DFT results

Compound & Space group & System & Functional & Remark & Total energy with respect to the ferromagnetically initialised state [meV per Fe atom] \\
\hline
elemental iron & Fm-3m & spins up-up-down-down & MS-B86bl & doubtful & -73.34 \\
lithium iron dioxide & I4$_{1}$/amd & spins up-up-down-down & r2SCAN & doubtful & 7.114 \\
intermetallic FeIr$_{6}$Al & P4/mmm & spins 120° spiral & PBEsol & doubtful & -15.80 \\
iron hemiboride & I4/mcm & spins 120° spiral & r2SCAN & doubtful & 268.7 \\
TiFe4Ir & F-43m & spins up-up-down-down & HISS & doubtful & 569.8 \\
Na$_{2}$FeBr$_{4}$ (sodium iron bromide) & Cmmm & spins up-up-down & LDA & doubtful & 22.20 \\
intermetallic FeBi$_{2}$ & I4/mcm & spins up-up-down-down & r2SCAN & doubtful & 61.62 \\
Ruddlesden-Popper Sr$_{2}$FeO$_{4}$ & - & spins up-up-down-down & WC & doubtful & 97.26 \\
FeNbGe$_{2}$ (iron niobium germanide) & Pmmn & spins 90° spiral & PBEsol & doubtful & 98.62 \\
intermetallic HfFe$_{4}$Al & F-43m & spins up-up-down-down & r2SCAN & doubtful & 351.4 \\
FeB & Pnma & spins up-down-up-down & r2SCAN & doubtful & 145.1 \\
dibarium ferrite & P4/mmm & spins up-up-down-down & MS-PBEl & doubtful & -54.46 \\
intermetallic FeGa$_{2}$Al$_{6}$ & P-62m & spins up-up-down & r2SCAN & doubtful & 0.331 \\
FeBaSeO6 & #5 & ↑↑↓↓ spin order & LDA+U & doubtful & 49.16 \\
FePd2Zn & I4/mmm & spins up-up-down-down & rVV10 & doubtful & 53.74 \\
BaFeO2H & P4/mmm & spins up-up-down & PBEsol & doubtful & -66.14 \\
Na$_{2}$Fe$_{2}$OSe$_{2}$ & I4/mmm & spins up-down-up-down & LDA & doubtful & -8.434 \\